When Si-doped InSb (F-43m, 4.5×10²⁰ cm⁻³, 3.12% of Sb sites substituted) (periodic array of neutral dopants, at the undoped r2SCAN+rVV10 lattice, no spin-orbit coupling) is calculated with TASK on r2SCAN geometries (remark: not checked against measurements), the dopant-induced VB edge shift (host-core reference) is 0.046 eV, the retained spectral weight at the valence band maximum (VBM) is 99 %, the projection of the VBM state onto Si is 1.5 %, the change in CBM energy due to doping, with the host atom cores as reference is 0.056 eV, the remaining spectral weight at the bottom of the conduction band is 100 % and the silicon character of the conduction band edge is 1.4 %. When 4H-SiC (P63mc) doped with thallium to 3.0×10²¹ cm⁻³ (6.25% of the carbon sites) (periodic array of neutral dopants, site beside 4 Si (hexagonal), at the undoped r2SCAN lattice, site symmetry 3m, no spin-orbit coupling) is calculated with HSE06 on r2SCAN geometries (remark: not checked against measurements; the structure may be peculiar to so small a cell; another form is close in energy, and other methods may prefer it), the dopant-induced VB edge shift (host-core reference) is -0.324 eV, the retained spectral weight at the valence band maximum (VBM) is 72 % and the projection of the VBM state onto Tl is 0.3 %. When Be-doped BP (F-43m, 6.7×10²⁰ cm⁻³, 1.56% of B sites substituted) (periodic array of neutral dopants, at the undoped r2SCAN lattice, no spin-orbit coupling) is calculated with LAK on r2SCAN geometries (remark: not checked against measurements), the dopant-induced VB edge shift (host-core reference) is 0.113 eV, the retained spectral weight at the valence band maximum (VBM) is 93 %, the projection of the VBM state onto Be is 2.4 %, the change in CBM energy due to doping, with the host atom cores as reference is 0.045 eV, the remaining spectral weight at the bottom of the conduction band is 99 % and the beryllium character of the conduction band edge is 0.3 %. We ran TASK on r2SCAN geometries on Sb_Mg-doped MgZnO2 (Pmc21) at 6.25% site fraction, 1.3×10²¹ Sb/cm³ (ordered alloy, periodic array of neutral dopants, at the undoped r2SCAN lattice, site symmetry m, no spin-orbit coupling) (remark: not checked against measurements; another form is close in energy, and other methods may prefer it) and found that its dopant-induced VB edge shift (host-core reference) is -0.022 eV, its retained spectral weight at the valence band maximum (VBM) is 86 %, its projection of the VBM state onto Sb is 0.1 %, its change in CBM energy due to doping, with the host atom cores as reference is 0.182 eV, its remaining spectral weight at the bottom of the conduction band is 84 % and its antimony character of the conduction band edge is 6.9 %.